1. gaseous SiCl3(hfac)⁺, doublet, cation of: trichloro(hexafluoroacetylacetonato)silane: ωB97X-D3(BJ) smallest angle subtended at silicon by its chlorine and oxygen neighbours 88 °, widest Cl–Si–O angle 161 °, O–Si–O interatomic angle 94 °